Calculated properties

transition-state theory on HSE06-D3(BJ)//r2SCAN+rVV10 with a CCSD(T) cluster correction predicts that the reaction Si-O-H* + InMe3 → Si-O-InMe2* + CH4 (next cycle's ligand exchange; following O-H* + SiCl4 → O-SiCl3* + HCl and then O-SiCl3* + H2O → O-SiCl2(OH)* + HCl and then O-SiCl2(OH)* + H2O → O-SiCl(OH)2* + HCl and then O-SiCl(OH)2* + H2O → O-Si(OH)3* + HCl; the grafted Si is bonded to one O of the surface) on α-cristobalite SiO2(101) surface with 4.9 single silanol groups/nm² (calculated in a cell of 1.63 square nanometers) (remark: r2SCAN+rVV10 missed its lab check on barriers) has a log10(k_f/s⁻¹) at 300 °C starting from the adsorbed pre-reaction complex of 6.3 and a log10(k_f/s⁻¹) at 400 °C starting from the adsorbed pre-reaction complex of 7.3. DFT-HSE06 predicts that Fe on Ga's site next to Mg on Ga's site in β-Ga2O3 (C2/m) (charge -1, spin 5/2, on the Ga site with 6 O at a mean 2.00 Å and the Ga site with 6 O at a mean 2.00 Å, about C1 symmetry, nucleus: O with 2 Ga at 1.83 to 1.93 Å and 1 Fe at 1.99 Å, 1.99 Å from the atom with the most spin) has a ¹⁷O isotropic hyperfine coupling constant of -13.0 MHz, a ¹⁷O anisotropic HFCC A_aniso (A∥ = A_iso + 2A_aniso) of -2.49 MHz, a ¹⁷O quadrupole coupling constant of 4.40 MHz, an EFG asymmetry parameter η of 0.76, a Voronoi spin population of the atom of 0.116 electrons and a s-projected spin magnetization within the atom's PAW sphere of 0.008 electrons. r2SCAN on r2SCAN+rVV10 geometries gives a surface O atom (bonded to 2 Hf, and to Zr of the adsorbate; 0.5 Å below the adsorbate-free surface's top heavy atom; one of 2 alike) beside the adsorbed product of the step O-H* + ZrCp(NMe2)3 → O-Zr(C5H5)(NMe2)2* + HNMe2 on hydroxylated monoclinic HfO2(001) surface (7.6 bridging OH/nm²) (adsorption density 0.95 nm⁻²) (remark: the product may have lower forms) a ground-state QTAIM charge of O of -1.31 e, a q_Bader(O) with the core hole (hole charge included) of -0.80 e and a spread of initial-state O 1s binding-energy shifts over like sites (maximum minus minimum) of 0.07 eV. r2SCAN on HSE06 geometries predicts that a Si_Hf-Ti_Hf pair in hafnon (HfSiO4) (charge -1, spin 1/2, about Cs symmetry, nucleus: O with 1 Si at 1.63 Å, 1 Ti at 2.11 Å and 1 Hf at 2.23 Å, 2.11 Å from the atom with the most spin, mean of 2 alike) (remark: in a test radical the isotropic part was over 25% off the all-electron value) has a ¹⁷O isotropic hyperfine coupling constant of 5.05 MHz and a ¹⁷O anisotropic HFCC A_aniso (A∥ = A_iso + 2A_aniso) of -0.46 MHz. r2SCAN on HSE06 geometries gives a C_Si-Si_C pair in 4H-SiC (4H polytype, charge +1, spin 1/2, on the hexagonal site of C and the quasi-cubic site of Si, about Cs symmetry, nucleus: C with 4 Si at 1.85 to 1.90 Å, 3.2 Å from the atom with the most spin, mean of 2 alike) a Voronoi spin population of the atom of 0.026 electrons. r2SCAN+rVV10 predicts that the reaction AsH2C(CH3)3(g) → AsHC(CH3)3* + H* (dissociative adsorption; AsHC(CH3)3 goes to the Ge rest atom and H to the Ge adatom) at an adatom and the nearest rest atom (bare Ge and bare Ge) on clean Ge(111)-(2×2) with adatoms (cell cross-section 1.66 nm² parallel to the surface) (remark: not checked against measurements) has an adsorption energy prior to reaction, negative for binding of -0.54 eV and a reaction energy from separated reactants to product of -1.25 eV. RPBE + defect scattering theory gives a C_i-V_Si pair in PdSi (Pnma, No. 62) (remark: not checked against measurements; another form may be the real one; only metastable, as the same atoms are lower as a pair) a direction-averaged residual resistivity per atomic percent in the dilute limit of 35.9 μΩ cm per at.%. ωB97M-V//ωB97X-D3(BJ) predicts that gas-phase Si2H6 activation by RhH(PF3)3 through oxidative addition to yield RhH(SiH3)2(PF3)3 has a quantum tunnelling correction factor at 100 °C from the Eckart model for the highest transition state of 1, a quantum tunnelling correction factor at 200 °C from the Eckart model for the highest transition state of 1, a quantum tunnelling correction factor at 300 °C from the Eckart model for the highest transition state of 1 and a quantum tunnelling correction factor at 400 °C from the Eckart model for the highest transition state of 1.